Calculated properties

I₂Sr₂Te in P3̄m1 by MVS => hole effective mass mh* harmonically averaged over directions 0.745 m_0, optical transition energy (median) 7.101 eV
Ca2Zn4AlSn3 in C222 by optB86b-vdW (remark: doubtful: it includes the strain energy of another functional's geometry) => formation energy -0.30 eV atom⁻¹
Y3C2 in R-3m, on the lattice of Y3O2 by GGA-PBEsol => N(E) within ~0.2 eV of EF 0.565 states/eV per atom
Co₇Rh in P6̄m2, +2.4% biaxial strain in (112̄0), no Poisson relaxation by r²SCAN => mean nearest-neighbor separation 2.502 Å, minimum distance from Rh to its nearest neighbors 2.520 Å, longest Rh–X distance (X = first-shell neighbor) 2.578 Å